Crystal  Symmetry  System  Functional  Remark  Result
actinium cadmium bismuth oxide (AcCd$_{2}$BiO$_{6}$)  R3  Cl$_\text{O}$ (site 1 of 2), 1/18 substitution  MS0  doubtful: the moment doesn't fit the electron count, so bands are partly filled on this k-mesh  net spin magnetic moment per cell 0.877 μB; maximum local spin moment 0.181 μB
intermetallic Ir$_{2}$Co$_{3}$Ag  P3m1  (11-20)-oriented surface, d$_{slab}$ = 6.6 Å  DFT-r2SCAN  -  near-Fermi-level density of states (DOS, window half-width ≈ 0.2 eV) 0.691 states/eV per atom; spin polarisation in the vicinity of the Fermi level -35.59 %; maximum local spin moment 2.199 μB